Computed values

Task: estimate the r²SCAN result for NaFeAlH6 (P312).
Answer: density 2.32 g/cm³, energy above competing phases -48 meV/atom and cohesive energy 2.80 eV/atom

Q: What does r2SCAN+rVV10 give for NbTaAg2Te5 (Cmc21, orthorhombic)?
A: The density is 8.52 g/cm³, the energy above competing phases is 115 meV/atom, the cohesive energy is 4.01 eV/atom and the states at Fermi level is 0.50 per eV per atom.

Q: What does r2SCAN+U give for CuNiHfO4 (P-1)?
A: The density is 8.24 g/cm³ and the energy above competing phases is 70 meV/atom.

Q: What does r2SCAN+rVV10 give for La2Yb2Te5 (Pnma)?
A: The density is 7.18 g/cm³, the energy above competing phases is 29 meV/atom, the cohesive energy is 4.67 eV/atom and the states at Fermi level is 0.53 per eV per atom.

Task: estimate the r²SCAN result for CaHfGe2 (P21/m).
Answer: density 7.25 g/cm³, energy above competing phases 98 meV/atom, cohesive energy 4.68 eV/atom and states at Fermi level 0.46 per eV per atom

Task: estimate the r²SCAN result for Fe4Sb (I4/mmm, tetragonal).
Answer: density 8.19 g/cm³, energy above competing phases 179 meV/atom, cohesive energy 4.06 eV/atom and states at Fermi level 0.40 per eV per atom

Q: What does r²SCAN give for MnZnO2 (P3m1, trigonal)?
A: The density is 5.11 g/cm³, the energy above competing phases is 21 meV/atom and the cohesive energy is 4.35 eV/atom.

Task: estimate the r²SCAN result for TlSe-type thallium indium disulfide (I4/mcm, tetragonal).
Answer: density 6.09 g/cm³ and cohesive energy 3.28 eV/atom

Task: estimate the r²SCAN result for Ga3La5Ba (P4, tetragonal).
Answer: density 5.70 g/cm³, energy above competing phases 22 meV/atom, cohesive energy 3.83 eV/atom and states at Fermi level 0.78 per eV per atom

Q: What does r²SCAN give for GaZnMn6Nb6Si4 (C2/m, monoclinic)?
A: The density is 7.37 g/cm³, the energy above competing phases is 79 meV/atom, the cohesive energy is 4.91 eV/atom and the states at Fermi level is 0.51 per eV per atom.

Q: What does r²SCAN give for NbPdAgO4 (P21/m, monoclinic)?
A: The density is 6.60 g/cm³, the energy above competing phases is 104 meV/atom and the cohesive energy is 5.10 eV/atom.

Measurements on CuSe (P63/mmc) find a cohesive energy of 603 kJ/mol (heats of formation). Measurements on CuSe (klockmannite, P63/mmc) find a density of 6.122 g/cm³ (298 K, X-ray density).
Q: What does r2SCAN+rVV10 give for klockmannite copper monoselenide (NSP calculation)?
A: The density is 6.04 g/cm³, the cohesive energy is 3.58 eV/atom and the states at Fermi level is 0.283 per eV per atom.

When In2S3 (I41/amd) is measured, the cohesive energy is 3.45 eV per atom (heats of formation). When In2S3 (β, I41/amd) is measured, the density is 4.63 g/cm³ (300 K).
Q: What does r2SCAN+rVV10 give for indium sulphide (In2S3) (P-3m1, trigonal) (NSP calculation)?
A: The density is 4.45 g/cm³ and the cohesive energy is 3.64 eV/atom.

Task: estimate the r²SCAN result for Ta2MgN4 (Pnma, orthorhombic).
Answer: density 9.39 g/cm³, energy above competing phases 131 meV/atom and cohesive energy 6.42 eV/atom

In experiments on NiS2 (vaesite, Pa-3), the density is 4.435 g/cm³ (298 K, X-ray cell volume).
Q: What does r2SCAN+rVV10 give for nickel disulfide (NiS2) (Pnnm, orthorhombic)?
A: The density is 4.41 g/cm³, the energy above competing phases is 11 meV/atom and the cohesive energy is 4.14 eV/atom.

Q: What does r²SCAN give for Sn3Hf5Ba (P-6m2, hexagonal)?
A: The density is 9.64 g/cm³, the energy above competing phases is 207 meV/atom, the cohesive energy is 5.09 eV/atom and the states at Fermi level is 0.49 per eV per atom.